{"formula": "Si: silicon with 1 Cu and 2 H added, and 1 Si removed, in charge state −1, structure f639f9", "xc": "PBEsol", "energy difference ΔE with respect to the starting configuration [eV]": 0.00}